Relaxed structures from a DFT study of a Si vacancy near the interface of SiO2 on relaxed Si0.75Ge0.25(001)

They can include metastable forms and reference structures, such as a clean host or a free molecule. Learned potentials proposed many of the starting structures, and made any amorphous part.

A periodic cell (Ge24H4O72Si111, charge -1, net moment 1 μB), relaxed in r2SCAN:
211
Lattice="10.9898 0 0 0 10.9898 0 0.0872 0.6446 30.3031" pbc="T T T"
O 10.608 5.275 0.149
H 2.719 8.352 0.051
O 10.905 0.386 0.293
O 5.268 9.124 0.441
O 3.488 10.951 0.388
Ge 6.583 1.212 0.55
Ge 1.715 7.328 0.563
Si 4.679 4.711 0.701
Si 6.558 6.268 0.727
Si 0.946 1.551 0.824
Si 9.855 10.206 0.772
Si 9.489 4.372 0.905
Si 5.755 8.23 1.736
Si 2.714 0.406 1.805
Si 5.569 2.911 1.944
Si 2.862 5.698 1.892
Si 0.087 8.507 1.927
Si 8.188 0.208 2.045
Si 10.809 2.97 2.192
Si 8.184 5.662 2.272
Si 4.194 7.099 3.242
Si 1.513 9.831 3.244
Si 4.124 1.61 3.274
Si 1.428 4.337 3.273
Si 9.666 7.153 3.327
Si 6.925 9.67 3.277
Si 9.506 1.551 3.482
Si 6.902 4.157 3.478
Ge 5.481 0.114 4.611
Si 2.836 8.453 4.643
Ge 0.035 0.138 4.676
Si 2.774 2.964 4.67
Ge 5.478 5.644 4.697
Ge 0.032 5.697 4.676
Si 8.313 8.453 4.733
Si 8.251 2.902 4.888
Ge 6.844 1.486 6.143
Ge 1.408 1.576 6.077
Si 4.102 4.292 6.112
Si 9.657 4.314 6.127
Ge 6.921 7.043 6.088
Ge 1.439 7.094 6.072
Si 4.135 9.779 6.082
Si 9.648 9.789 6.131
Si 2.78 0.159 7.454
Si 5.469 2.916 7.48
Si 11.009 2.935 7.475
Si 2.764 5.669 7.476
Si 8.284 5.661 7.486
Si 0.029 8.432 7.48
Si 5.51 8.43 7.452
Si 8.273 11.138 7.507
Si 4.106 1.547 8.829
Si 9.627 1.567 8.832
Si 1.404 4.275 8.822
Si 6.9 4.266 8.813
Si 4.135 7.06 8.81
Si 9.633 7.058 8.821
Si 1.419 9.782 8.835
Si 6.882 9.77 8.834
Si 2.771 2.921 10.191
Si 8.272 2.93 10.201
Ge 5.492 5.644 10.184
Ge 10.98 5.628 10.185
Si 2.79 8.415 10.205
Si 8.266 8.43 10.169
Ge 5.474 11.146 10.223
Ge 11.008 11.161 10.214
Ge 1.42 1.585 11.645
Ge 6.896 1.577 11.623
Si 4.118 4.257 11.582
Si 9.607 4.274 11.608
Ge 1.42 6.996 11.586
Ge 6.899 7.064 11.574
Si 4.094 9.773 11.638
Si 9.605 9.763 11.562
Si 10.96 8.365 12.879
Si 5.484 2.965 12.999
Si 10.997 2.967 13.009
Si 2.766 5.564 12.991
Si 8.253 5.663 12.954
Si 5.508 8.422 12.966
Si 2.736 11.13 13.046
Si 8.286 11.139 12.961
Si 9.6 1.591 14.274
Si 6.849 4.39 14.341
Si 4.138 6.987 14.252
Si 9.619 7.021 14.29
Si 1.248 9.707 14.26
Si 6.961 9.735 14.31
Si 4.159 1.557 14.352
Si 1.408 4.235 14.455
Si 2.728 8.351 15.485
Si 8.282 3.012 15.593
Si 8.53 8.589 15.662
Ge 5.638 11.157 15.691
Si 2.649 2.675 15.813
Ge 0.05 5.768 15.793
Ge 5.51 5.816 15.791
Ge 10.796 9.797 16.533
Ge 3.705 10.085 16.731
Si 1.022 7.704 16.944
Si 7.106 1.607 16.998
Si 4.124 4.194 17.002
Si 1.729 0.488 17.075
Ge 9.751 4.144 17.135
Si 7.02 7.356 17.079
H 10.762 3.082 17.583
O 8.339 1.088 17.964
O 3.247 5.076 18.13
O 7.598 6.186 18.055
H 3.952 9.566 18.14
Si 5.43 2.638 18.214
O 6.374 8.433 18.153
O 9.968 10.002 18.221
O 1.149 7.552 18.6
O 4.372 1.458 18.668
O 1.897 0.531 18.753
Si 8.751 5.426 18.884
Si 8.988 10.997 18.98
O 2.287 2.941 19.349
O 0.867 5.067 19.317
Si 2.376 4.522 19.377
Si 2.972 1.498 19.468
O 9.778 6.565 19.452
O 5.98 3.231 19.625
Si 0.388 6.58 19.642
Si 6.586 9.089 19.616
O 7.688 10.251 19.63
O 9.79 0.781 20.196
O 8.057 4.733 20.188
O 5.145 9.652 20.161
Si 6.595 4.254 20.684
O 7.06 7.992 20.736
O 3.009 4.954 20.794
O 5.57 5.493 20.834
O 3.825 7.452 20.818
O 3.27 1.197 21.027
O 0.795 6.898 21.175
Si 4.278 8.919 21.326
Si 4.123 5.957 21.354
Si 10.348 11.357 21.651
O 2.963 9.728 21.779
O 10.048 9.78 21.846
O 0.945 0.542 21.933
O 6.732 3.473 22.087
Si 2.525 11.257 22.111
Si 6.796 8.059 22.333
O 5.316 8.697 22.578
Si 0.442 6.651 22.724
O 9.546 1.185 22.797
O 6.926 6.577 22.943
O 4.037 5.914 22.968
O 10.936 5.161 23.137
O 10.114 7.503 23.064
O 7.879 8.983 23.087
Si 9.489 8.969 23.11
O 3.032 0.581 23.616
Si 6.367 3.122 23.612
O 1.739 7.011 23.638
O 5.028 2.246 23.754
Si 9.106 1.861 24.19
O 7.545 2.213 24.203
Si 3.107 6.354 24.215
O 9.966 3.187 24.431
O 6.214 4.514 24.438
Si 7.068 5.892 24.395
Si 10.065 4.781 24.452
O 9.957 9.554 24.511
Si 3.973 1.406 24.637
O 8.617 5.489 24.573
O 2.808 5.046 25.107
O 3.901 7.418 25.141
O 3.04 2.458 25.428
O 9.336 0.9 25.463
O 6.504 6.951 25.5
O 10.86 5.218 25.787
Si 10.075 10.503 25.771
O 4.699 11.46 25.757
O 0.668 10.729 26.006
Si 3.169 3.885 26.155
Si 5.136 7.53 26.19
O 5.235 9.07 26.685
O 4.62 4.075 26.842
Si 4.505 10.477 27.042
O 9.421 9.813 27.086
O 2.916 10.264 27.268
O 2.173 3.914 27.405
Si 10.588 5.141 27.368
Si 1.445 10.883 27.41
O 4.869 6.613 27.499
O 9.091 5.659 27.719
O 1.408 1.444 27.805
O 10.73 3.615 27.944
Si 5.146 5.088 27.984
O 6.714 4.724 28.113
O 0.679 6.147 28.056
Si 1.202 2.966 28.256
Si 10.063 9.54 28.542
O 0.63 10.025 28.516
O 5.058 11.088 28.456
Si 7.955 5.442 28.844
O 10.093 7.995 28.966
O 4.437 4.919 29.432
Si 0.308 6.983 29.398
O 7.381 6.821 29.519
H 7.374 2.392 29.617
O 9.24 10.343 29.674
O 1.553 3.047 29.825
O 8.56 4.483 30.02
Si 5.051 11.223 30.095

A periodic cell (Ge24H4O72Si111), relaxed in r2SCAN:
211
Lattice="10.9898 0 0 0 10.9898 0 0.0872 0.6446 30.3031" pbc="T T T"
O 10.517 5.303 0.031
O 10.928 0.387 0.308
O 5.298 9.122 0.405
O 3.502 10.937 0.404
Ge 6.585 1.207 0.532
Ge 1.662 7.286 0.456
Si 4.67 4.717 0.719
Si 6.575 6.261 0.718
Si 9.868 10.201 0.76
Si 0.971 1.534 0.88
Si 9.491 4.381 0.888
Si 5.776 8.243 1.714
Si 2.747 0.388 1.832
Si 5.588 2.916 1.942
Si 2.849 5.73 1.875
Si 0.106 8.497 1.899
Si 8.205 0.223 2.034
Si 10.834 3.004 2.195
Si 8.207 5.677 2.275
Si 4.201 7.13 3.227
Si 1.537 9.818 3.243
Si 4.153 1.625 3.289
Si 1.453 4.365 3.288
Si 9.691 7.173 3.336
Si 6.949 9.69 3.278
Si 9.524 1.58 3.479
Si 6.924 4.172 3.481
Ge 5.523 0.144 4.63
Ge 0.074 0.167 4.669
Si 2.814 2.999 4.685
Ge 0.066 5.73 4.697
Ge 5.503 5.678 4.689
Si 2.872 8.48 4.664
Si 8.35 8.49 4.747
Si 8.284 2.935 4.901
Ge 1.446 1.609 6.092
Si 4.144 4.333 6.133
Ge 1.481 7.126 6.1
Ge 6.952 7.077 6.097
Si 4.176 9.818 6.104
Si 9.7 9.833 6.149
Ge 6.887 1.524 6.169
Si 9.693 4.349 6.15
Si 2.832 0.211 7.482
Si 8.341 0.208 7.533
Si 0.071 2.983 7.502
Si 5.525 2.97 7.509
Si 2.822 5.72 7.51
Si 8.327 5.71 7.511
Si 0.084 8.479 7.515
Si 5.562 8.479 7.477
Si 6.963 9.818 8.848
Si 4.169 1.603 8.862
Si 9.683 1.638 8.884
Si 1.455 4.334 8.855
Si 6.957 4.321 8.859
Si 4.192 7.121 8.855
Si 9.676 7.111 8.859
Si 1.482 9.835 8.875
Ge 5.586 0.224 10.23
Si 2.837 2.995 10.221
Ge 0.043 5.692 10.233
Ge 5.573 5.726 10.233
Si 8.332 8.495 10.227
Ge 0.073 0.22 10.251
Si 8.346 3.025 10.276
Si 2.865 8.486 10.266
Si 4.184 4.347 11.612
Ge 1.446 7.085 11.638
Si 9.666 9.831 11.636
Ge 1.481 1.647 11.654
Ge 6.99 1.627 11.674
Si 9.672 4.391 11.719
Ge 6.984 7.135 11.664
Si 4.248 9.84 11.655
Si 0.055 2.999 13.047
Si 5.591 3.071 12.993
Si 2.815 5.669 13.013
Si 0.039 8.466 12.995
Si 2.897 11.228 12.986
Si 8.367 5.837 13.13
Si 5.618 8.5 13.074
Si 8.382 11.216 13.057
Si 1.407 9.883 14.219
Si 4.25 1.682 14.31
Si 4.16 7.084 14.317
Si 9.771 1.584 14.424
Si 1.472 4.296 14.425
Si 6.935 4.462 14.394
Si 7.085 9.811 14.462
Si 9.703 7.272 14.592
Si 8.338 3.045 15.637
Si 2.784 8.523 15.563
Ge 5.665 11.266 15.65
Si 2.783 2.834 15.78
Ge 5.487 5.812 15.81
Ge 10.947 10.93 15.79
Ge 0.067 5.683 15.866
Si 8.393 8.654 16.155
Si 1.913 0.811 16.844
Ge 3.777 10.264 16.771
Si 7.077 1.658 16.976
Si 1.308 7.368 16.964
Si 4.158 4.27 17.073
Si 6.82 7.23 17.238
Ge 9.745 4.126 17.262
O 8.929 9.421 17.591
H 10.77 3.079 17.708
O 8.285 0.977 17.879
O 3.215 5.148 18.171
O 7.495 6.071 18.167
H 3.989 9.836 18.211
Si 5.442 2.685 18.259
O 6.062 8.2 18.338
O 1.832 0.7 18.526
O 1.056 7.646 18.561
Si 8.669 10.628 18.684
O 4.35 1.556 18.752
Si 8.72 5.435 18.991
O 0.852 5.169 19.32
Si 2.88 1.539 19.425
O 2.218 2.999 19.37
Si 2.342 4.571 19.418
O 9.728 6.642 19.454
O 7.355 10.214 19.535
O 6.133 3.251 19.607
Si 0.332 6.656 19.673
Si 6.339 8.991 19.722
O 9.82 11.05 19.79
O 4.944 9.592 20.306
O 8.088 4.795 20.351
Si 6.596 4.279 20.735
O 5.511 5.476 20.809
O 2.953 4.938 20.856
O 6.963 8.019 20.878
O 3.07 1.084 20.955
O 3.736 7.399 21.017
O 0.745 6.969 21.195
Si 10.191 11.034 21.386
Si 4.096 5.889 21.451
Si 4.159 8.87 21.528
O 9.891 9.517 21.824
O 0.753 11.332 21.771
O 2.842 9.671 21.961
O 6.62 3.477 22.117
Si 2.335 11.207 22.096
O 9.304 1.021 22.352
Si 6.717 8.011 22.483
O 5.25 8.683 22.74
Si 0.472 6.622 22.759
O 6.799 6.487 22.999
O 11.042 5.11 23.147
O 4.049 5.75 23.058
O 10.114 7.379 23.175
Si 9.458 8.827 23.206
O 7.846 8.835 23.293
O 2.792 0.698 23.574
Si 6.287 3.015 23.618
O 1.799 7.009 23.612
Si 8.979 1.718 23.791
O 4.877 2.257 23.755
O 9.703 3.14 23.865
O 7.397 1.918 24.001
Si 10.014 4.639 24.323
Si 3.108 6.298 24.264
Si 7.071 5.794 24.441
O 6.316 4.358 24.536
O 8.651 5.494 24.522
O 10.077 9.48 24.516
Si 3.811 1.407 24.622
O 9.444 0.895 25.097
O 2.699 5.045 25.179
O 3.929 7.356 25.165
O 2.945 2.457 25.484
O 6.513 6.847 25.556
Si 10.134 10.566 25.678
O 4.552 11.401 25.686
O 10.742 4.736 25.762
O 0.702 10.836 25.997
Si 3.098 3.881 26.21
Si 5.157 7.491 26.221
O 5.257 9.053 26.653
O 4.564 4.097 26.853
O 9.413 10.012 27.028
Si 4.47 10.437 27.008
Si 10.514 4.936 27.345
O 2.897 10.156 27.269
Si 1.471 10.874 27.418
O 2.137 3.915 27.483
O 4.871 6.617 27.555
O 9.022 5.476 27.687
O 1.538 1.409 27.892
O 0.559 6.069 27.911
Si 5.096 5.076 28.023
O 10.723 3.484 28.076
O 6.644 4.653 28.182
Si 1.236 2.916 28.348
O 5.02 11.084 28.415
Si 10.034 9.585 28.466
O 0.61 10.026 28.487
O 10.052 8.005 28.757
Si 7.918 5.358 28.862
Si 0.23 6.962 29.237
O 4.372 4.922 29.464
O 7.398 6.773 29.511
H 7.384 2.372 29.599
O 9.249 10.329 29.665
O 1.622 3.032 29.903
O 8.522 4.433 30.067
Si 5.048 11.218 30.062
H 2.766 8.955 30.263

A periodic cell (Ge24H4O72Si111), relaxed in r2SCAN:
211
Lattice="10.9898 0 0 0 10.9898 0 0.0872 0.6446 30.3031" pbc="T T T"
H 2.723 8.346 0.085
O 10.605 5.272 0.179
O 10.898 0.361 0.314
O 3.489 10.935 0.393
O 5.265 9.105 0.454
Ge 6.592 1.183 0.563
Ge 1.722 7.318 0.593
Si 4.678 4.683 0.703
Si 6.55 6.248 0.74
Si 0.942 1.54 0.799
Si 9.856 10.188 0.828
Si 9.476 4.355 0.904
Si 5.751 8.207 1.746
Si 2.709 0.394 1.802
Si 2.864 5.669 1.903
Si 5.572 2.881 1.95
Si 0.094 8.482 1.963
Si 8.183 0.188 2.082
Si 10.805 2.946 2.185
Si 8.175 5.633 2.286
Si 4.129 1.576 3.28
Si 1.429 4.302 3.275
Si 4.199 7.063 3.257
Si 9.671 7.113 3.344
Si 6.925 9.634 3.296
Si 1.522 9.808 3.263
Si 9.517 1.526 3.499
Si 6.904 4.119 3.492
Ge 5.476 11.06 4.626
Ge 0.037 0.1 4.695
Si 2.777 2.928 4.671
Ge 0.035 5.65 4.689
Ge 5.479 5.603 4.71
Si 2.839 8.414 4.659
Si 8.316 8.41 4.745
Si 8.255 2.864 4.907
Ge 1.419 1.536 6.08
Si 4.109 4.241 6.123
Si 9.668 4.264 6.147
Ge 1.449 7.037 6.088
Ge 6.933 6.994 6.095
Si 4.14 9.729 6.104
Si 9.655 9.735 6.149
Ge 6.852 1.432 6.158
Si 0.032 2.876 7.489
Si 5.475 2.861 7.492
Si 2.774 5.606 7.497
Si 8.289 5.61 7.496
Si 0.032 8.362 7.497
Si 5.522 8.369 7.463
Si 2.777 11.106 7.46
Si 8.278 11.077 7.527
Si 4.111 1.489 8.841
Si 9.643 1.503 8.844
Si 1.419 4.198 8.847
Si 6.915 4.21 8.819
Si 4.16 6.991 8.823
Si 1.418 9.729 8.831
Si 9.639 6.983 8.85
Si 6.893 9.697 8.854
Si 2.777 2.837 10.231
Si 8.296 2.88 10.199
Ge 10.989 5.537 10.21
Ge 5.508 5.562 10.211
Si 8.265 8.344 10.204
Si 2.816 8.379 10.174
Ge 5.485 11.088 10.222
Ge 10.992 11.068 10.233
Ge 1.452 6.959 11.521
Ge 6.908 1.53 11.594
Si 4.139 4.169 11.617
Ge 6.921 6.962 11.626
Si 4.122 9.707 11.636
Si 9.577 9.686 11.61
Ge 1.428 1.449 11.664
Si 9.633 4.17 11.658
Si 2.776 5.556 12.93
Si 10.985 8.259 12.853
Si 5.505 2.847 13.026
Si 11.009 2.803 13.038
Si 8.298 5.574 13.02
Si 5.515 8.356 12.975
Si 8.218 11.087 12.974
Si 2.773 11.022 13.079
Si 1.444 4.2 14.313
Si 4.108 6.969 14.256
Si 9.697 6.958 14.34
Si 1.284 9.556 14.266
Si 4.198 1.436 14.408
Si 9.595 1.416 14.367
Si 6.872 4.261 14.386
Si 6.885 9.694 14.369
Si 2.649 8.184 15.622
Si 8.644 8.656 15.597
Si 8.236 2.835 15.683
Si 2.82 2.854 15.651
Ge 5.629 5.919 15.736
Ge 10.595 10.586 15.655
Ge 0.05 5.53 15.768
Ge 5.48 10.989 15.904
Si 4.563 3.967 16.578
Si 7.15 7.396 17.038
Si 7.169 1.364 17.142
Ge 3.406 9.854 17.059
Ge 9.735 3.991 17.165
Si 1.579 6.733 17.156
H 10.727 2.945 17.685
Si 0.974 10.737 17.743
O 2.63 5.638 17.875
O 7.624 6.12 17.925
O 8.506 0.782 17.957
O 6.49 8.426 18.137
Si 5.451 2.474 18.226
H 3.858 9.198 18.366
O 4.225 1.4 18.512
O 0.869 7.441 18.496
O 10.635 10.202 18.617
O 1.585 0.846 18.805
Si 8.687 5.33 18.845
O 2.467 3.227 18.967
Si 9.264 10.934 19.123
Si 2.231 4.767 19.207
Si 2.851 1.715 19.31
O 0.665 5.035 19.493
O 9.576 6.513 19.551
Si 6.791 9.013 19.613
O 8.133 9.896 19.622
O 5.708 3.176 19.67
Si 0.182 6.578 19.706
O 7.92 4.546 20.036
O 5.438 9.787 20.121
O 9.738 0.893 20.366
O 3.015 5.203 20.528
Si 6.472 4.194 20.654
O 3.949 7.623 20.689
O 7.051 7.878 20.745
O 5.566 5.519 20.789
O 3.135 1.53 20.897
Si 4.134 6.104 21.226
O 0.664 7.028 21.18
Si 4.422 9.089 21.204
O 3.12 9.983 21.495
Si 10.393 11.442 21.784
O 0.994 0.628 21.933
O 10.132 9.857 21.957
Si 2.592 11.445 21.983
O 6.682 3.477 22.076
Si 6.784 8.08 22.335
O 5.332 8.799 22.532
O 3.963 5.993 22.827
Si 0.404 6.732 22.753
O 9.636 1.241 22.959
O 6.879 6.632 23.002
O 7.869 9.054 22.994
O 10.905 5.231 23.131
O 10.105 7.585 23.182
Si 9.464 9.044 23.167
O 3.125 0.645 23.494
Si 6.39 3.169 23.629
O 1.734 7.065 23.62
O 5.108 2.23 23.794
O 7.625 2.357 24.24
Si 3.112 6.379 24.15
Si 9.168 1.955 24.323
O 6.168 4.565 24.427
Si 7.053 5.922 24.437
O 10.066 3.258 24.541
Si 10.079 4.855 24.482
Si 3.998 1.413 24.619
O 8.594 5.485 24.573
O 9.748 9.642 24.601
O 2.84 5.051 25.026
O 3.945 7.41 25.078
O 3.043 2.471 25.372
O 9.342 1.006 25.612
O 6.521 6.964 25.566
O 10.865 5.369 25.791
O 4.653 11.438 25.752
Si 10.002 10.554 25.863
O 0.618 10.67 26.025
Si 3.167 3.897 26.106
Si 5.118 7.526 26.199
O 5.194 9.063 26.697
O 4.606 4.072 26.825
Si 4.469 10.471 27.053
O 9.359 9.856 27.173
O 2.151 3.92 27.342
O 2.881 10.264 27.287
Si 10.589 5.197 27.369
Si 1.408 10.877 27.419
O 4.808 6.6 27.491
O 1.363 1.455 27.744
O 9.086 5.697 27.722
O 10.716 3.65 27.892
Si 5.128 5.081 27.976
O 6.705 4.747 28.09
O 0.692 6.158 28.095
Si 1.178 2.979 28.205
O 5.042 11.078 28.46
Si 10.04 9.546 28.602
O 0.601 10.052 28.555
Si 7.945 5.453 28.837
O 10.095 7.995 28.997
O 4.439 4.894 29.432
Si 0.308 6.987 29.436
O 7.368 6.82 29.532
H 7.399 2.368 29.641
O 1.521 3.028 29.781
O 9.214 10.314 29.752
O 8.556 4.484 30.003
Si 5.051 11.203 30.1

A periodic cell (Ge24H4O72Si111), relaxed in r2SCAN:
211
Lattice="10.9898 0 0 0 10.9898 0 0.0872 0.6446 30.3031" pbc="T T T"
O 10.5 5.308 0.022
O 10.922 0.384 0.304
Ge 1.653 7.277 0.447
O 5.289 9.116 0.408
O 3.495 10.933 0.403
Ge 6.579 1.2 0.532
Si 4.664 4.712 0.717
Si 6.57 6.255 0.715
Si 9.862 10.196 0.75
Si 0.963 1.532 0.877
Si 9.485 4.378 0.884
Si 5.771 8.235 1.714
Si 2.739 0.383 1.829
Si 5.582 2.91 1.94
Si 2.842 5.724 1.872
Si 0.099 8.49 1.892
Si 8.201 0.214 2.031
Si 10.827 3 2.195
Si 8.2 5.67 2.274
Si 4.195 7.122 3.226
Si 1.53 9.81 3.238
Si 4.147 1.618 3.288
Si 1.448 4.36 3.288
Si 9.684 7.166 3.331
Si 6.944 9.682 3.277
Si 9.519 1.571 3.479
Si 6.918 4.164 3.479
Ge 5.517 0.138 4.628
Ge 0.069 0.156 4.671
Si 2.808 2.991 4.685
Ge 0.058 5.726 4.695
Ge 5.497 5.668 4.689
Si 2.865 8.475 4.662
Si 8.344 8.48 4.746
Si 8.278 2.927 4.9
Ge 1.442 1.6 6.092
Si 4.139 4.324 6.134
Si 9.687 4.342 6.148
Ge 1.472 7.123 6.098
Ge 6.947 7.066 6.098
Si 4.17 9.811 6.102
Ge 6.88 1.516 6.168
Si 9.695 9.819 6.152
Si 2.829 0.202 7.485
Si 8.338 0.201 7.528
Si 0.067 2.977 7.499
Si 5.52 2.961 7.513
Si 2.812 5.716 7.503
Si 8.322 5.698 7.515
Si 0.077 8.465 7.526
Si 5.556 8.471 7.474
Si 4.179 7.115 8.847
Si 6.965 9.806 8.841
Si 4.166 1.594 8.869
Si 9.678 1.632 8.879
Si 1.454 4.326 8.85
Si 6.951 4.312 8.866
Si 9.675 7.084 8.876
Si 1.474 9.831 8.879
Si 2.836 2.999 10.222
Ge 5.556 5.721 10.224
Si 8.33 8.484 10.224
Ge 5.593 11.199 10.226
Ge 0.071 0.23 10.254
Si 8.344 3.009 10.281
Ge 0.044 5.654 10.255
Si 2.85 8.475 10.264
Si 4.179 4.347 11.621
Ge 1.441 7.067 11.645
Ge 6.964 7.125 11.646
Si 4.246 9.829 11.64
Si 9.67 9.826 11.626
Ge 6.99 1.612 11.68
Ge 1.473 1.671 11.662
Si 9.669 4.343 11.752
Si 2.921 11.261 12.946
Si 5.597 3.068 12.992
Si 2.809 5.658 13.033
Si 11.015 8.458 12.983
Si 0.066 2.97 13.138
Si 8.351 5.829 13.097
Si 5.593 8.479 13.064
Si 8.373 11.18 13.061
Si 1.519 9.818 14.134
Si 4.25 1.694 14.313
Si 4.165 7.066 14.336
Si 6.966 4.438 14.383
Si 7.044 9.797 14.448
Si 9.745 1.494 14.496
Si 1.445 4.358 14.502
Si 9.659 7.251 14.55
Si 2.803 8.509 15.573
Ge 5.684 11.292 15.647
Si 8.376 3.059 15.676
Si 2.788 2.857 15.789
Ge 5.513 5.78 15.789
Ge 0.173 10.836 15.776
Ge 0.084 5.872 15.913
Si 8.327 8.616 16.126
Ge 3.833 10.24 16.767
Si 2.016 0.812 16.9
Si 0.949 7.942 16.935
Si 7.09 1.672 16.99
Si 4.201 4.264 17.078
Ge 9.8 4.212 17.254
Si 6.804 7.189 17.251
O 8.943 9.489 17.47
H 10.85 3.176 17.674
O 8.303 1 17.892
O 3.325 5.145 18.2
O 7.501 6.047 18.178
H 4.045 9.835 18.212
Si 5.467 2.697 18.274
O 6.047 8.155 18.351
O 1.862 0.731 18.565
O 0.944 7.889 18.603
Si 8.684 10.624 18.646
O 4.341 1.627 18.816
Si 8.743 5.451 19.017
O 0.919 5.333 19.217
O 2.158 3.066 19.365
Si 2.356 4.642 19.397
Si 2.862 1.625 19.469
O 9.723 6.68 19.465
O 7.382 10.166 19.482
O 6.198 3.284 19.588
Si 0.337 6.78 19.643
Si 6.347 8.968 19.718
O 9.836 11.02 19.761
O 4.971 9.605 20.302
O 8.107 4.833 20.389
Si 6.612 4.305 20.742
O 5.506 5.483 20.808
O 2.936 4.972 20.859
O 6.971 8.019 20.89
O 3.038 1.181 21.002
O 3.75 7.422 21.027
O 0.743 7.003 21.19
Si 10.188 11.021 21.365
Si 4.094 5.906 21.453
Si 4.175 8.895 21.526
O 9.873 9.509 21.809
O 0.745 11.319 21.766
O 2.864 9.714 21.934
O 6.607 3.485 22.114
Si 2.327 11.235 22.105
O 9.297 1.018 22.321
Si 6.719 8.02 22.495
Si 0.476 6.635 22.746
O 5.259 8.71 22.744
O 6.784 6.494 23.007
O 11.048 5.12 23.136
O 4.051 5.756 23.06
O 10.119 7.384 23.183
Si 9.462 8.83 23.204
O 7.851 8.836 23.308
O 2.775 0.698 23.594
Si 6.283 3.015 23.613
O 1.802 7.019 23.605
Si 8.98 1.722 23.762
O 4.875 2.252 23.756
O 9.7 3.147 23.825
O 7.398 1.917 23.981
Si 10.013 4.641 24.302
Si 3.106 6.305 24.263
Si 7.068 5.792 24.443
O 6.316 4.354 24.537
O 8.649 5.494 24.508
O 10.098 9.501 24.498
Si 3.807 1.411 24.628
O 9.453 0.911 25.072
O 2.689 5.054 25.178
O 3.93 7.357 25.168
O 2.944 2.466 25.486
O 6.513 6.84 25.566
O 10.732 4.72 25.749
Si 10.142 10.585 25.662
O 4.55 11.406 25.692
O 0.707 10.858 25.994
Si 3.093 3.89 26.209
Si 5.158 7.49 26.224
O 5.26 9.054 26.652
O 4.56 4.108 26.848
O 9.417 10.026 27.01
Si 4.47 10.435 27.008
Si 10.505 4.924 27.332
O 2.897 10.151 27.267
Si 1.475 10.878 27.416
O 2.136 3.921 27.485
O 4.871 6.623 27.562
O 9.013 5.462 27.68
O 1.556 1.41 27.901
O 0.546 6.06 27.9
Si 5.09 5.08 28.024
O 10.721 3.474 28.065
O 6.636 4.647 28.186
Si 1.237 2.917 28.347
Si 10.033 9.589 28.449
O 5.017 11.079 28.417
O 0.608 10.03 28.479
O 10.049 8.007 28.734
Si 7.914 5.349 28.859
Si 0.218 6.959 29.222
O 4.363 4.92 29.463
O 7.399 6.766 29.51
H 7.378 2.364 29.598
O 9.246 10.327 29.652
O 1.612 3.038 29.905
O 8.519 4.423 30.064
Si 5.042 11.212 30.063
H 2.759 8.946 30.258
